According to HSE06-D3(BJ)//r2SCAN+rVV10 with a ωB97M-V cluster correction, the etch step (*Ge)(*Si)(*SiCl)SiCl + HCl(g) → (*Ge)(*SiCl)SiCl2 + *SiH (HCl breaking the Si-Si back bond; Ge in place of one of the site's Si neighbours) on Cl-terminated Si(100)-(2×1) (one Cl per dimer atom) (1.18 nm² supercell) (remark: not checked against measurements) has an energy of adsorption before reaction (negative = favourable) of -0.15 eV and a ΔE_rxn from isolated reactants to product of 0.06 eV.
According to RPBE//r2SCAN+rVV10, the reaction O-HfI3* + H2S → O-HfI2(SH)* + HI (co-reactant's ligand exchange; following O-H* + HfI4 → O-HfI3* + HI; the grafted Hf is bonded to one O and one OH of the surface) on α-cristobalite SiO₂(101) terminated by 4.9 non-geminal single silanol groups per nm² (surface cell area 1.63 nm²) (remark: not checked against measurements) has a ΔE_ads before reaction (negative if bound) of -0.19 eV, an E(separated products) − E(separated reactants) of 0.47 eV, a reaction energy ΔE, separated reactants → separated products, at the most favorable site found of 0.32 eV, a reaction energy from separated reactants to adsorbed products, before desorption of 0.58 eV and an energy cost of desorbing the gaseous product from the surface of -0.12 eV.